Within HSE06, the F–Cl complex (F(i)–Cl(O)) in monoclinic ZrO2 in P21/c, No. 14 (charge -1, spin 1/2, on the O site with 3 Zr at a mean 2.09 Å, about C1 symmetry, nucleus: Zr with 7 O at 2.05 to 2.28 Å, 5.63 Å from the atom with the most spin) (remark: hardly checked against measurements for such a metal; the orbital term is left out, and may be large; the isotropic part lacks core polarization) is found to have an axial ⁹¹Zr hyperfine coupling b (A∥ = a + 2b) of 0.21 MHz.
Within r2SCAN on HSE06 geometries, the vacancy–Ga complex (V(O)–Ga(Hf)) in HfZrO4 in Pc, No. 7 (polar orthorhombic phase, Hf and Zr in alternate (001) planes, charge -2, spin 1/2, on the O site with 2 Hf and 1 Zr at a mean 2.11 Å, about C1 symmetry, nucleus: Zr with 7 O at 2.04 to 2.25 Å, 3.52 Å from the atom with the most spin) (remark: hardly checked against measurements for such a metal; the orbital term is left out, and may be large; the isotropic part lacks core polarization; in a test radical the isotropic part was over 25% off the all-electron value) is found to have an axial ⁹¹Zr hyperfine coupling b (A∥ = a + 2b) of -0.78 MHz.